Simulation summary

An isolated sheet of ZrS₂Br₂ (P1̄) (2 ML) was studied in r2SCAN+D3(BJ)-ATM, where its mh* (harmonic average over directions) equals 3.126 m_0.